Crystal  Symmetry  Case  Functional  Remark  Result
zirconium carbide (ZrC)  Fm-3m  migration of the Ir interstitial  RPBE on r²SCAN geometries  not checked against measurements  E_m (3D) 1.62 eV; solution energy at the highest saddle point, relative to bulk Ir 8.34 eV; energy of the true interstitial relative to the lowest-energy configuration, in which it occupies a host site 0.80 eV; diffusion barrier between interstitial sites, excluding paths that rest on a host atom's site 0.81 eV
H-saturated diamond(111) with a single H bonded to each surface C atom  -  ordered monolayer of the alkene C12H7F17 (C-H* + R-CH=CH2 → C-CH2CH2R*, R = 1H,1H,2H,2H-perfluorodecyl)  BEEF-vdW on rev-vdW-DF2 geometries  not checked against measurements; a small difference, which magnifies errors  reaction energy per additional molecule as coverage goes from 2.61 to 3.04 nm⁻² (negative if favourable) -1.0 eV; reaction energy per additional molecule as coverage goes from 3.04 to 3.65 nm⁻² (negative if favourable) -0.6 eV